First-principles data

When HCOOH adsorbed on bare Ti(0001) (coverage 0.84 per nm², intact) is calculated with r2SCAN+rVV10 (remark: the slab's magnetism is unchecked; the slab's magnetism is probably much exaggerated; at best metastable, as a reacted form is lower in r2SCAN+rVV10), the shortest bond from adsorbate C to surface Ti is 2.19 Å, the shortest bond from adsorbate O to surface Ti is 2.10 Å, the largest change in C-O bond length on adsorption is 0.207 Å, the largest change in C-H bond length on adsorption is -0.007 Å and the largest change in O-H bond length on adsorption is -0.001 Å.